zirconium titanate in I-4m2, #119, +1% uniaxial strain along [110] / PBEsol / mean transverse strain: -0.417 %
Fe6PtNi5 in P4/mmm, #123, +1.6% uniaxial strain along [110] / PBE / mean transverse strain: -0.587 %
CaPbTi2O6 in P4mm, #99, +1.5% uniaxial strain along [110] / PBE / mean transverse strain: -0.841 %
CrTi4NbN6 in P-3m1, #164, -1% uniaxial strain along [0001] / PBEsol / mean transverse strain: 0.286 %
LiAgCl2 in R-3m, #166, +0.8% uniaxial strain along [1-100] / PBEsol / mean transverse strain: -0.286 %
PtAgCu2 in R-3m, +1.6% uniaxial strain along [0001] / PBE / mean transverse strain: -0.389 %
Cs3CuF5 in P4/mbm, +1.5% uniaxial strain along [110] / r2SCAN / mean transverse strain: -0.355 %
Ni2SeS in P-6m2, #187, +3% uniaxial strain along [1-100] / PBE / mean transverse strain: -1.169 %
MoSiC2 in P63mc, #186, +2% uniaxial strain along [0001] / PBEsol / mean transverse strain: -0.486 %
akimotoite (magnesium metasilicate), -1% uniaxial strain along [0001] / PBEsol / mean transverse strain: 0.139 %
SnGe6Si in P3m1, #156, +3% uniaxial strain along [0001] / PBEsol / mean transverse strain: -0.467 %
ZrHfMo4N6 in P-3m1, #164, -2% uniaxial strain along [0001] / PBEsol / mean transverse strain: 0.604 %